DFT results

reaction Ti(Cp)* → Ti* + (Cp)* on Si-terminated C49-TiSi2(021) (axes a < c < b) by rev-vdW-DF2 (remark: this method puts whole depositions too far uphill) → reaction energy (each species adsorbed separately) 1.97 eV
CCC(C)O* → CCO* + C2* on Mo(321) by RPBE//rev-vdW-DF2 (remark: not checked against measurements) → reaction energy (each species adsorbed separately) -0.56 eV
OH-terminated α-quartz SiO2(0001) (geminal silanols, 9.7 OH/nm²), etch step (*O)SiF3 + CHF3(g) → *OCHF2 + SiF4(g) (CHF3 breaking the last Si-O back bond; once the site has reacted with 1 HF), in-plane cell area of 1.44 nm² by HSE06-D3(BJ)//r²SCAN+rVV10 (remark: not checked against measurements) → reaction energy (from the separated reactants to the separated products) 0.15 eV
amorphous TiO2 film surface with an areal OH density of 4.1/nm², reaction O-H* + Hf(NO3)4 → O-Hf(NO3)3* + HNO3, supercell area of 1.46 nm² by HSE06-D3(BJ)//r²SCAN+rVV10 (remark: not checked against measurements; one patch of a glass that a learned potential made) → reaction energy (from the separated reactants to the adsorbed products) -1.06 eV, reaction energy (from the separated reactants to the separated products) -0.27 eV, desorption energy of the gaseous product 0.78 eV
organosilicate glass (SiCOH) with CH3/Si = 2/3 (Si27C18O45H54 model), reaction Si-O + HF → Si-F + H-O of one molecule with one Si-O bond, single site chosen for a low-energy transition state: bond length 1.63 Å, Si under attack with 3 O and 1 C neighbors, departing O with 2 Si neighbors and a bond angle of 134° by r²SCAN on r²SCAN+rVV10 geometries (remark: the same calculation in r2SCAN+rVV10 missed its lab check on reaction energies; the glass is a bond-switching model) → reaction energy (from the free gas and the empty glass, negative if favourable) -0.26 eV
the reaction cyclo[C(C(CH3)2)CHCHC(CH3)(O)CHCH]* + O* → cyclo[C(C(CH2)(CH3))CHCHC(CH3)(O)CHCH]* + OH* on Ru(10-11) by rev-vdW-DF2 (remark: not checked against measurements) → reaction energy (each species adsorbed separately) 0.07 eV
elementary step NH3* + Br* → NH2* + HBr* on TiSi(210) with Si termination (b < c < a setting) by rev-vdW-DF2 (remark: not checked against measurements) → reaction energy (each species adsorbed separately) 1.49 eV
Cl-covered Si(001)-2×1, reaction Ge (second layer) + Si (top layer) → Ge (top layer) + Si (second layer) (direct exchange between the top two layers; the two bonded atoms swap places directly, with no adatom or vacancy to help), surface supercell of 2.36 nm² by HSE06-D3(BJ)//r²SCAN+rVV10 (remark: not checked against measurements) → reaction energy 0.33 eV
dissociation of adsorbed CF into C* and F* on Ir(111) by r²SCAN+rVV10//rev-vdW-DF2 (remark: not checked against measurements) → reaction energy (each species adsorbed separately) 0.49 eV
amorphous HfO2 with 6.7 OH per nm², reaction O-H* + HfCp(NMe2)3 → O-Hf(C5H5)(NMe2)2* + HNMe2 (HfCp(NMe2)3 = (cyclopentadienyl)tris(dimethylamido)hafnium) at a full inhibitor layer of (dimethylamino)trimethylsilane (bound by SiMe3(NMe2) + H* → SiC3H9* + C2H7N; 2.5 per nm²), 1.19 nm² cell by optB88-vdW//r²SCAN+rVV10 (remark: not checked against measurements; a surface atom is drawn up, over an unknown barrier; one patch of a glass that a learned potential made; other bonds change too; the separated products may be too high) → reaction energy (from the separated reactants to the separated products) -0.17 eV
surface reaction Ti(N(CH3)2)(NH2)(ads) → Ti(NH2)(ads) + N(CH3)2(ads) on TiN(100) with mixed N/Ti termination by rev-vdW-DF2 (remark: this method puts whole depositions too far uphill) → reaction energy (each species adsorbed separately) 1.75 eV
amorphous Al2O3 film surface with an areal OH density of 7.2/nm², reaction SiPh(OMe)3 → SiPh(OMe)2* + OMe* (SiPh(OMe)3 = trimethoxy(phenyl)silane), supercell area of 2.22 nm² by r²SCAN+rVV10 (remark: not checked against measurements; a product has no bond to the surface, and might desorb; one patch of a glass that a learned potential made; the slab has a lower form) → reaction energy (from the separated reactants to the adsorbed products) -1.21 eV
CH3CH2CH2CH2* dissociation to CH3CH2CHCH2* + H* at the (111) surface of rhodium by RPBE//rev-vdW-DF2 (remark: not checked against measurements) → reaction energy (each species adsorbed separately) -0.13 eV
the reaction MoCl5* → MoCl4* + Cl* on Si-terminated Mo3Si(110) by rev-vdW-DF2 (remark: this method puts whole depositions too far uphill) → reaction energy (each species adsorbed separately) -0.43 eV
the reaction CH3C(O)CHC(CH2)O* → CH3C(O)CHCCH2* + O* on Al/Ir-terminated IrAl(110) by rev-vdW-DF2 (remark: not checked against measurements) → reaction energy (each species adsorbed separately) 0.03 eV
CHOH(a) → COH(a) + H(a) on CoAl(110)-Al/Co by optB88-vdW//rev-vdW-DF2 (remark: not checked against measurements) → reaction energy (each species adsorbed separately) -0.88 eV
loss of one H atom from adsorbed SiHOH to the surface, forming SiOH* and H*, on Si-terminated Mo5Si3(110) by r²SCAN+rVV10//rev-vdW-DF2 (remark: not checked against measurements) → reaction energy (each species adsorbed separately) -0.35 eV
the reaction AlH(N(CH3)3)* → AlH* + N(CH3)3* on Ni(111) by optB88-vdW//rev-vdW-DF2 (remark: this method puts whole depositions too far uphill) → reaction energy (each species adsorbed separately) 0.09 eV
Cu2O(100) with bridging OH at an areal density of 5.6/nm², standing in for copper's native oxide, reaction RuCp2 → Ru(C5H5)* + C5H5* (RuCp2 = bis(cyclopentadienyl)ruthenium), supercell area of 1.43 nm² by HSE06-D3(BJ)//r²SCAN+rVV10 (remark: not checked against measurements) → reaction energy (from the separated reactants to the adsorbed products, with the surface annealed) 1.84 eV
HN(CH3)2* dissociation to N(CH3)2* + H* at the (111) surface of copper by rev-vdW-DF2 (remark: not checked against measurements) → reaction energy (each species adsorbed separately) 0.72 eV
H-covered Si(001)-2×1, reaction H* + H* → H2(g) (recombinative desorption) at the two atoms of one dimer (Si-H and Si-H), surface supercell of 2.36 nm² by HSE06-D3(BJ)//r²SCAN+rVV10 with a ωB97M-V cluster correction (remark: not checked against measurements) → reaction energy (to the separated products) 2.31 eV, reaction energy (to the adsorbed products, before desorption) 2.23 eV, desorption energy of the gaseous product 0.08 eV
a-Si3N4 with 4.3 NH2/nm² and 4.3 NH/nm², reaction N-H* + Ru(PhEt)(Et-chd) → N-Ru(Et-chd)(PhEt·H)* (Ru(PhEt)(Et-chd) = (1-ethyl-1,4-cyclohexadiene)(ethylbenzene)ruthenium), supercell area of 1.16 nm² by optB88-vdW//r²SCAN+rVV10 (remark: not checked against measurements; its edge-sharing tetrahedra may be unusually reactive; one patch of a glass that a learned potential made; the reference surface relaxed to a lower form; the slab has a lower form) → reaction energy (from the separated reactants to the adsorbed products) -0.04 eV
Si2N2O glass, reaction Si-N + HBr → Si-Br + H-N of one molecule with one Si-N bond, one representative bond, length 1.78 Å, reacting Si center with 1 O and 3 N neighbors, departing N with 3 Si at 123° and 123° relative to the bond by r²SCAN on r²SCAN+rVV10 geometries (remark: the same calculation in r2SCAN+rVV10 missed its lab check on reaction energies; a learned potential made the glass; the molecule splits at another bond first; the attacked bond doesn't fully break) → reaction energy (from the free gas and the empty glass, negative if favourable) 2.32 eV
wurtzite CoO(0001) with 5.7 bridging OH per nm² (a model of cobalt's native oxide), reaction O-H* + MoO2Cl2 → O-MoO2Cl* + HCl at a full inhibitor layer of acetic acid (bound by AcOH + OH* → C2H3O2* + H2O; 5.7 per nm²), less one molecule per cell,, 1.40 nm² cell by HSE06-D3(BJ)//r²SCAN+rVV10 (remark: not checked against measurements) → reaction energy (from the separated reactants to the adsorbed products) -1.39 eV, reaction energy (from the separated reactants to the separated products) -0.97 eV